Calculated properties

PBEsol run on Sn₂Te (C2/m) finished: D_calc = 6.769 g/cc, mean NN distance = 2.927 Å, unit cell dimension a = 19.51 Å, b = 4.264 Å, unit cell dimension c = 8.972 Å, angle β between the conventional lattice vectors a and c = 106.3 deg